| crystal | space group | system | theory | remark | result |
|---|---|---|---|---|---|
| vacancy-compensated Ga-doped Pca2₁ ZrO$_{2}$, Ga on 6.25% of cation sites and vacancies on 1.56% of O sites | - | biaxially strained (+3%) (001) film, one Zr$_{30}$Ga$_{2}$O$_{63}$ special quasi-random supercell, monodomain state, direction 1 the long axis and direction 3 the polar axis, with P measured from fluorite | LDA | not checked against measurements | elastic constant C44 69 GPa; elastic constant C55 39 GPa; elastic constant C66 73 GPa |
| bare Ru(0001) surface | - | C atom (in C10H24N3W; bonded to 3 H and C; one of 6 alike) of reacted W(NtBu)2(NMe2)2 (split into C10H24N3W (on Ru) and C2H6N (on Ru)), coverage = 0.63/nm2 | PBEsol ΔSCF on r2SCAN+rVV10 geometries | its lab check passed, but had no case like this; other products may be lower; a charge-transfer final state, so the main line may lie higher | core-level C 1s binding energy (from the Fermi level, calibrated to one measured line) 285.01 eV |
| diamond cubic Si | Fd-3m, cubic | N interstitial paired with substitutional Sn, charge 0, spin 1/2, about Cs symmetry, nucleus: Si with 1 N at 1.76 Å and 3 Si at 2.33 to 2.44 Å, 3.05 Å from the atom with the most spin | PBEsol on HSE06 geometries | sensitive to the k-mesh | net spin on the atom (in its Voronoi cell) 0.011 electrons |
| 1H-WS$_{2}$ monolayer, free-standing, with one top-side S point vacancy and one Ir atom | - | - | RPBE on r2SCAN+rVV10 geometries | not checked against measurements; from below, a trap on the path costs more to leave | barrier to pass through the sheet from where it lands (from above) 4.99 eV; barrier to pass through the sheet from where it lands (from below) 2.69 eV |
| W–Au pair (neutral atoms, isolated) | - | most stable electronic state found | scalar-relativistic r2SCAN | - | highest occupied orbital energy (1 Å apart) -5.04 eV; highest occupied orbital energy (1.1 Å apart) -5.24 eV; highest occupied orbital energy (1.2 Å apart) -5.06 eV; highest occupied orbital energy (1.3 Å apart) -4.70 eV; highest occupied orbital energy (1.4 Å apart) -4.30 eV; highest occupied orbital energy (1.5 Å apart) -3.89 eV |
| OH-bearing a-Ta$_{2}$O$_{5}$ + 6.3 HF(ads)/nm² in a rearranged geometry | - | removal of one surface atom as H2O(g), simulation cell with a 1.27 nm² cross-section parallel to the surface | r2SCAN+rVV10 | not checked against measurements; a rebuilt layer, which a real surface needn't reach; an upper bound; one patch of a glass that a learned potential made | removal energy (at the easiest site found, with any ligands taken from the surface) 0.94 eV |
| clean tungsten (110) surface | - | ordered monolayer of the phosphonic acid C12H27O3P (R-PO(OH)2 → RPO3* + H2, R = dodecyl), molecules packed at 3.54 per nm², 1 to a cell | rev-vdW-DF2 | this kind of calculation missed its lab check; such tilts were far too large | tilt of the tails from the surface normal 51 degrees |
| bare Ru(0001) against SiOCH (modelled by methylated amorphous SiO$_{2}$ with 2.8 Si-CH$_{3}$ and 1.4 OH per nm²) | - | initial uptake of (1,3-cyclohexadiene)(p-cymene)ruthenium with no inhibitor, at 10 Pa precursor | transition-state theory on r2SCAN+rVV10 (no better than guessing on published processes) | this method missed its lab check on sticking probabilities; first steps on ideal surfaces, not a film's selectivity; one patch of a glass that a learned potential made; the limits are for a further step that takes 1 s or no time; the slab may have a lower form; this approach missed its lab check on selectivity; uptake on Ru(0001) may be too high; uptake on SiOCH may be too low | lower limit of log10 of the uptake rate on Ru(0001) over that on SiOCH (150 °C) 8.4; lower limit of log10 of the uptake rate on Ru(0001) over that on SiOCH (250 °C) 8.2; lower limit of log10 of the uptake rate on Ru(0001) over that on SiOCH (350 °C) 8.0; upper limit of log10 of the uptake rate on Ru(0001) over that on SiOCH (150 °C) 13.7; upper limit of log10 of the uptake rate on Ru(0001) over that on SiOCH (250 °C) 15.0; upper limit of log10 of the uptake rate on Ru(0001) over that on SiOCH (350 °C) 15.8 |
| vacuum-separated ZrO$_{2}$ (101) slab containing 5 cation planes and constructed from the tetragonal structure (space group P42/nmc) | - | 3.6 × 3.6 × 5.2 Å cell setting, +3% equibiaxial strain, adsorbate-free | r2SCAN+rVV10 | not checked against measurements; it may have no barrier to the lower form; only metastable; the k-mesh can miss a band edge | electron affinity (from the bulk band edge, mean of both faces) 2.83 eV |
| In-Ga-Zn oxide (amorphous, 1:3:6 metal atomic ratio) | - | Ga atom (bonded to 4 O at 1.83 to 1.92 Å) (the higher in coupling of 2 such), defect-free, melt-quenched sample 1 | r²SCAN | such values missed their lab check; a learned potential made the glass | quadrupole coupling C_Q of ⁷¹Ga 20.9 MHz; field-gradient asymmetry η 0.89 |
| initial complex of Rh(CH$_{2}$CHCH$_{2}$)$_{3}$ with AlI$_{3}$ on the gas-phase ligand-exchange pathway to Rh(CH$_{2}$CHCH$_{2}$)$_{2}$I + Al(CH$_{2}$CHCH$_{2}$)I$_{2}$ | - | calculated as a singlet | ωB97X-D3(BJ) | - | Al-C distance (bond that the reaction forms) 2.06 Å; Al-C Mayer bond order (bond that the reaction forms) 0.74 |
| (101) face of α-cristobalite (SiO$_{2}$) bearing 4.9 single silanols (≡Si–OH) per square nanometre | - | reaction O-H* + SiHCl3 → O-SiCl3* + H2 (first ligand exchange), calculated in a cell of 1.63 square nanometers | r2SCAN+rVV10 | this method missed its lab check on barriers | activation barrier (from the adsorbed state) 1.45 eV; transition-state energy (relative to the separated reactants) 1.02 eV; reverse barrier (from the adsorbed products) 2.34 eV; overall barrier (largest rise from any state to a later one, desorption included) 1.45 eV |